Calculations on Pd(Si) in alpha-quartz silicon dioxide with DFT (r2SCAN) (remark: this charge state isn't settled) yield a d_NN(Pd–O) at q = +1 of 1.86 angstrom, a displacement of Pd from the lattice site in charge state +1 of 0.17 angstrom, a d_NN(Pd–O) at q = -2 of 2.04 angstrom and a displacement of Pd from the lattice site in charge state -2 of 0.64 angstrom.
With DFT (r2SCAN), we obtain for Pd(Ga) in corundum-type gallia a d_NN(Pd–O) at q = +1 of 2.00 angstrom, a displacement of Pd from the lattice site in charge state +1 of 0.16 angstrom, a d_NN(Pd–O) at q = 0 of 2.02 angstrom, a displacement of Pd from the lattice site in charge state 0 of 0.09 angstrom, a d_NN(Pd–O) at q = -1 of 2.12 angstrom and a displacement of Pd from the lattice site in charge state -1 of 0.01 angstrom.
Calculations on Pd(i) in anatase titania with DFT (r2SCAN) yield a d_NN(Pd–O) at q = +4 of 1.96 angstrom, a d_NN(Pd–O) at q = +1 of 2.12 angstrom and a d_NN(Pd–O) at q = 0 of 2.08 angstrom.
With DFT (r2SCAN), we obtain for Pd(i) in monoclinic hafnium dioxide (P2_1/c, no. 14) (remark: this charge state isn't settled) a d_NN(Pd–O) at q = +3 of 1.99 angstrom.
Calculations on Pd(Zn) in wurtzite zinc(II) oxide (P6_3mc, no. 186) with hybrid DFT (HSE06) yield a d_NN(Pd–O) at q = +1 of 2.04 angstrom, a displacement of Pd from the lattice site in charge state +1 of 0.03 angstrom, a d_NN(Pd–O) at q = 0 of 2.12 angstrom, a displacement of Pd from the lattice site in charge state 0 of 0.22 angstrom, a d_NN(Pd–O) at q = -1 of 2.06 angstrom and a displacement of Pd from the lattice site in charge state -1 of 0.68 angstrom.
With hybrid DFT (HSE06), we obtain for Pd(Zr) in tetragonal zirconium oxide a d_NN(Pd–O) at q = +6 of 1.88 angstrom, a displacement of Pd from the lattice site in charge state +6 of 0.79 angstrom, a d_NN(Pd–O) at q = +2 of 1.92 angstrom, a displacement of Pd from the lattice site in charge state +2 of 0.28 angstrom, a d_NN(Pd–O) at q = 0 of 1.97 angstrom and a displacement of Pd from the lattice site in charge state 0 of 0.42 angstrom.
With DD-RSH-CAM, we obtain for Pd(Sn) in rutile stannic oxide (P4_2/mnm, no. 136) a d_NN(Pd–O) at q = -1 of 2.03 angstrom, a displacement of Pd from the lattice site in charge state -1 of 0.00 angstrom, a d_NN(Pd–O) at q = -2 of 2.18 angstrom and a displacement of Pd from the lattice site in charge state -2 of 0.00 angstrom.